Q: What does r2SCAN+rVV10 give for perovskite LaLuO3 ((110) film at -2% biaxial strain, space group Pnma) (remark: not checked against measurements)?
A: The strain energy relative to the stress-free cell is 24.0 meV per formula unit and the mean in-plane stress (positive if tensile) is -3.6 GPa.

Task: estimate the r2SCAN+rVV10 result for GdScO3 perovskite ((111) film at -2% biaxial strain, space group P21/c) (remark: not checked against measurements).
Answer: strain energy relative to the stress-free cell 41.1 meV per formula unit and mean in-plane stress (positive if tensile) -4.4 GPa